DFT results

(101) surface of α-cristobalite SiO$_2$ with 4.9 Q³ silanols/nm², band of the Si-O stretch of O bonded to Si and Ta (mixed with the Ta-O stretch of O bonded to Si and Ta; one mode per cell) at the reacting site after the step Ta-O-H* + HfCl4 → Ta-O-HfCl3* + HCl (earlier: TaCl5 binds at O-H and loses Cl as HCl, then H2O replaces the grafted group's Cl with OH, releasing HCl (four times)), 1.6 nm² surface cell by GGA-PBEsol (remark: the product may have lower forms) => mean length of the stretching bonds 1.626 Å